Computed values

ωB97M-V//ωB97X-D3(BJ) run on gas-phase dissociative attachment (e + FeH(CO)3 → CO + FeH(CO)2⁻) (remark: not checked against measurements; the double hybrid and the other functionals disagree; spin-contaminated) finished: thermodynamic threshold (T = 0 K) = -0.18 eV
ωB97M-V//ωB97X-D3(BJ) run on gas-phase dissociative ionization e⁻ + YCl2(OEt) → YCl2 + OEt⁺ (rearranged) + 2 e⁻ (remark: not checked against measurements) finished: thermodynamic threshold (T = 0 K) = 11.32 eV
B2GP-PLYP-D3(BJ)//ωB97X-D3(BJ) run on gas-phase ion-pair process e⁻ + TiCl(OH) → TiCl⁺ + OH⁻ + e⁻ (remark: not checked against measurements) finished: thermodynamic threshold (T = 0 K) = 10.57 eV
ωB97M-V//ωB97X-D3(BJ) run on dissociative electron ionisation of an isolated CrOF molecule into CrO⁺, atomic fluorine and 2 outgoing electrons (remark: not checked against measurements) finished: thermodynamic threshold (T = 0 K) = 13.61 eV